First-principles data

With LDA (VWN), we obtain for GdScSb4 [Amm2] a total magnetic moment per atom of 1.1 μ_B/atom.
With WC, we obtain for Ru2Rh [Cmcm] (-2% biaxial strain in the (100) plane) a DOS near E_F (about ±0.2 eV) of 0.819 states/eV per atom.
With r²SCAN, we obtain for Sr2PdAu3Ge4 [C222] a volume of 21 A^3/atom.
With PBEsol, we obtain for Zr2AlN [P63/mmc] (+0.8% biaxial strain in the (0001) plane) a cell parameter a of 3.248 Å, a lattice parameter c of 14.24 Å, a density of 5.703 g/cm3, a mean NN distance of 2.435 Å, a shortest bond length from Zr to its first coordination sphere of 2.256 Å and a maximum distance from Zr to its first-shell neighbors of 2.256 Å.
Calculations on ordered Cd0.5Zn0.5Se0.5Te0.5 [R3m] (-2.4% biaxial strain in the (10-10) plane) with Stillinger-Weber (force field) yield an elastic strain energy of 10.69 meV/atom and an average in-plane stress (tensile positive) of -2.603 GPa.
Calculations on Hf3V2N5 [R-3m] (+3% uniaxial strain along [0001]) with MACE-MPA-0 (machine-learned potential) yield an elastic strain energy of 6.855 meV/atom and a uniaxial stress (tension positive) of 6.689 GPa.
Calculations on GaTe [R3m] with PET-MAD-S 1.6+D3(BJ) (machine-learned potential) yield a lowest ω_opt(Γ) (< 0 if imaginary) of 48.45 cm⁻¹.
With PBE, we obtain for Ba2SrTi3O9 [Cmmm] (at 20 GPa) a theoretical bandgap of 2.0 eV.
Calculations on ZrWN2 [Pmm2] with PET-OMat-S (machine-learned potential) yield a volume of 11 A^3/atom.
Calculations on FeTe [P63/mmc] with RPBE (remark: not the ground state) yield a DOS near E_F (about ±0.2 eV) of 1.659 states/eV per atom, an average v_F of 1.316 10⁵ m/s and a largest single-site spin moment (m_max) of 2.837 μB. Experimentally, FeTe (P4/nmm) has an ordered moment of 2 μB (for Fe).
Calculations on ordered Hg0.625Zn0.375S0.5Se0.5 [Cm] with r²SCAN (remark: doubtful: the gap is so narrow that the bands may be crossed or inverted) yield a theoretical bandgap of 0.1 eV.
With PBE+D3(BJ), we obtain for ZrSnS3Se [P3m1] (+1.5% uniaxial strain along [1-100], other dimensions held) a mean NN distance of 2.593 Å, a shortest bond length from S to its first coordination sphere of 2.553 Å and a maximum distance from S to its first-shell neighbors of 2.607 Å.
With PBE, we obtain for a two-dimensional (2D) nanosheet of ordered GaSe0.5S0.5 a CBM effective mass of 0.19 m₀.
With PBE, we obtain for TaWCo6 [P-6m2] (spins ferromagnetic) a total magnetic moment per atom of 0.2 μ_B/atom.
Calculations on Sc2InGaN4 [C2] with LDA (VWN) (remark: doubtful: it includes the strain energy of another functional's geometry) yield a relative energy vs. Pmm2 ordering of 4.620 meV/atom.
With PBE, we obtain for GeBi2S2Te2 [I-4m2] (at 4 GPa) a relative volume change of -7.330 %.